Simulation summary

MACE-MPA-0+D3(BJ) (machine-learned potential) gives In4TeSe2S in Pm a bulk modulus of 23 GPa.